Calculated properties

Ba2CaB2O6 (C2/m), (100) slab, d_slab = 12.6 Å by PBEsol → surface energy 0.87 J/m2
δ-AuSn (P63/mmc), (11-20) surface, 8.6 Å film by LDA → surface energy 0.87 J/m2
orthorhombic SnS (Pnma), (110) slab, d_slab = 5.7 Å by LDA (remark: doubtful: it includes the strain energy of another functional's geometry) → surface energy 0.57 J/m2
ZrTiSi4 (F222), (110) surface, 6.4 Å film by PBEsol (remark: doubtful: it includes the strain energy of another functional's geometry) → surface energy 2.20 J/m2
rock-salt TiN (Fm-3m), (001) surface, 10.5 Å film by vdW-DF-C09 (remark: doubtful: it includes the strain energy of another functional's geometry) → surface energy 1.83 J/m2
TaW2Mo (C2/c), (001) slab, d_slab = 6.8 Å by PET-OMat-S (machine-learned potential) → surface energy 2.96 J/m2
Y2ScAlO6 (P-6m2), (11-20) slab, d_slab = 7.0 Å by WC (remark: doubtful: it includes the strain energy of another functional's geometry) → surface energy 1.23 J/m2
ZrRuP (Pnma), (010) slab, d_slab = 5.8 Å by PBEsol → surface energy 2.58 J/m2
LiCuO2 (C2/m), (100) surface, 12.5 Å film by WC → surface energy 0.45 J/m2
AlGa2As3 (Cmc2_1), (010) slab, d_slab = 3.5 Å by r²SCAN → surface energy 0.54 J/m2
Cd2ZnSeTe2 (P3m1), (11-20) slab, d_slab = 6.6 Å by WC (remark: doubtful: it includes the strain energy of another functional's geometry) → surface energy 0.36 J/m2
Cu2Al3 (P-3m1), (0001) surface, 5.0 Å film by EAM (force field) → surface energy 1.00 J/m2
YAlN2 (P3m1), (11-20) slab, d_slab = 5.2 Å by PET-MAD-S 1.6+D3(BJ) (machine-learned potential) → surface energy 1.41 J/m2
TiS (P-6m2), (11-20) surface, 11.3 Å film by r²SCAN (remark: doubtful: it includes the strain energy of another functional's geometry) → surface energy 1.83 J/m2
MoPt2 (Immm), (001) surface, 4.2 Å film by MEAM (force field) → surface energy 2.89 J/m2
Heusler VCo2Al, (110) slab, d_slab = 6.0 Å by WC (remark: doubtful: it includes the strain energy of another functional's geometry) → surface energy 2.54 J/m2
Li2ZrN2 (P-3m1), (10-11) slab, d_slab = 10.0 Å by revPBE (remark: doubtful: it includes the strain energy of another functional's geometry) → surface energy 1.86 J/m2
LiF (Fm-3m), (110) surface, 7.2 Å film by LDA (VWN) (remark: doubtful: it includes the strain energy of another functional's geometry) → surface energy 1.00 J/m2; vs experimental value: LiF (Fm-3m): surface energy 0.34 J/m² (experimental)
orthorhombic CuS, (001) slab, d_slab = 21.9 Å by PET-OMAD-S (machine-learned potential) → surface energy 0.67 J/m2
HfMoAs4 (Cm), (010) slab, d_slab = 5.0 Å by PBEsol → surface energy 1.67 J/m2
ScIrSi3 (I4mm), (100) slab, d_slab = 6.1 Å by MACE-MPA-0 (machine-learned potential) → surface energy 1.19 J/m2
ordered GaAs0.4Sb0.6 (Imm2), (100) slab, d_slab = 4.2 Å by WC (remark: doubtful: it includes the strain energy of another functional's geometry) → surface energy 0.51 J/m2
NiAs-type CrTe (P6_3/mmc), (11-20) slab, d_slab = 4.1 Å by PET-OMat-S (machine-learned potential) → surface energy 0.21 J/m2
TiSi (Cmmm), (010) slab, d_slab = 12.5 Å by revPBE (remark: doubtful: it includes the strain energy of another functional's geometry) → surface energy 0.98 J/m2
MgGeO3 (C2/m), (001) surface, 17.8 Å film by LDA (remark: doubtful: it includes the strain energy of another functional's geometry) → surface energy 1.11 J/m2
Cs2O (Pnnm), (001) surface, 10.5 Å film by PET-MAD-S 1.6 (machine-learned potential) → surface energy 0.33 J/m2
γ-TiCu, (001) slab, d_slab = 11.7 Å by rev-vdW-DF2 (remark: doubtful: it includes the strain energy of another functional's geometry) → surface energy 2.80 J/m2
Zn3SSe2 (P3m1), (11-20) surface, 8.0 Å film by LDA (remark: doubtful: it includes the strain energy of another functional's geometry) → surface energy 0.58 J/m2
ordered Sc0.5Al0.5N (P4/mmm), (110) slab, d_slab = 8.7 Å by PBE → surface energy 0.96 J/m2
B2 MnPd (Pm-3m), (110) surface, 4.3 Å film by r²SCAN (remark: not the ground state; doubtful: it includes the strain energy of another functional's geometry) → surface energy 1.36 J/m2
In2GaSb3 (P3m1), (11-20) slab, d_slab = 4.5 Å by PET-OMat-S (machine-learned potential) → surface energy 0.30 J/m2
C54-TiSi2, (001) slab, d_slab = 6.4 Å by PBE (remark: doubtful: it includes the strain energy of another functional's geometry) → surface energy 1.89 J/m2